According to r2SCAN+D3(BJ), C8H28F6N2O4V2 (space group P-1) (at 1 GPa) has a volume of 8 Å^3/atom.
According to HSE, Cs₂AlH₅ (space group P4/mmm, No. 123) has a calculated smallest valence-to-conduction band gap at the same k-point of 3.671 eV and a direction-averaged hole mass m_h (harmonic mean) of 1.007 m₀.